First-principles data

Compound, Space group, System, Method, Remark, Result
ilmenite-type lithium metatantalate, -, shear strain of +5.4% between the [11-20] and [0001] directions, SevenNet-0 (machine-learned potential), -, energy relative to the unstrained cell 1.753 meV/atom; shear stress 0.925 GPa
CuGaAsCl, Cc, -0.75% uniaxial strain along [010], MACE-MPA-0 (machine-learned potential), -, "energy relative to the unstrained cell 0.102 meV/atom; uniaxial stress, positive in tension -0.188 GPa"
3R-copper(I) aluminate, -, -1.2% biaxial strain parallel to (0001), PET-OMAD-S (machine-learned potential), -, "energy relative to the unstrained cell 3.181 meV/atom; mean in-plane stress, positive in tension -4.396 GPa"
GaAlAsSb, P3m1, uniaxial strain ε = +3.6% along [1-100], DFT (r2SCAN), -, "energy relative to the unstrained cell 9.497 meV/atom; uniaxial stress, positive in tension 3.275 GPa"
h-boron nitride, -, +1% biaxial strain parallel to (0001), GFN1-xTB (tight binding), -, "energy relative to the unstrained cell 6.026 meV/atom; mean in-plane stress, positive in tension 10.27 GPa"
HfZrSi2O8, I-4m2, -1.2% uniaxial strain along [100], DFT-PBE, -, "energy relative to the unstrained cell 1.907 meV/atom; uniaxial stress, positive in tension -4.312 GPa"
GeSi3O8, Cmmm, +1.5% biaxial strain in the (001) plane, rigid-ion Morse (force field), -, "energy relative to the unstrained cell 4.863 meV/atom; mean in-plane stress, positive in tension 5.772 GPa"
TiV2NbO8, Cmm2, shear strain of +3% between the [001] and [100] directions, SevenNet-0 (machine-learned potential), -, energy relative to the unstrained cell 0.207 meV/atom; shear stress 1.214 GPa
hafnium zirconate, P-4m2, "+3% strain along the [110] axis, no transverse cell relaxation", DFT-PBE, -, "energy relative to the unstrained cell 13.18 meV/atom; uniaxial stress, positive in tension 12.58 GPa"
Cs2PNO6, Pm, -1% biaxial strain parallel to (100), DFT-PBEsol, -, "energy relative to the unstrained cell 0.213 meV/atom; mean in-plane stress, positive in tension -0.110 GPa"
zinc-blende mercuric telluride, -, uniaxial strain ε = -1.6% along [110], Stillinger-Weber (force field), -, "energy relative to the unstrained cell 1.109 meV/atom; uniaxial stress, positive in tension -0.656 GPa"
Fe2Ni5, C2/m, "+4.5% (001) biaxial strain, out-of-plane dimension fixed", SevenNet-l3i5 (machine-learned potential), -, "energy relative to the unstrained cell 48.24 meV/atom; mean in-plane stress, positive in tension 15.04 GPa"
lanthanum pentaphosphide, P21/m, -1.5% biaxial strain parallel to (001), MACE-MPA-0+D3(BJ) (machine-learned potential), doubtful: it relaxed to a cell whose proportions differ from the given one's by over 8%, "energy relative to the unstrained cell 3.965 meV/atom; mean in-plane stress, positive in tension -2.257 GPa"
WSSe, -, "sheet, +3.2% biaxial strain in its plane", PBEsol+SOC, -, "energy relative to the unstrained cell 29.16 meV/atom; mean in-plane stress, positive in tension 4.681 N/m"
rhombohedral BaTiO3, R3m, "+3% biaxial strain in the (0001) plane, other dimensions held", MACE-MPA-0 (machine-learned potential), -, "energy relative to the unstrained cell 19.61 meV/atom; mean in-plane stress, positive in tension 7.063 GPa"
Cd2Zn3S3Se2, R3m, +0.8% biaxial strain in the (0001) plane, SevenNet-0 (machine-learned potential), -, "energy relative to the unstrained cell 0.963 meV/atom; mean in-plane stress, positive in tension 0.802 GPa"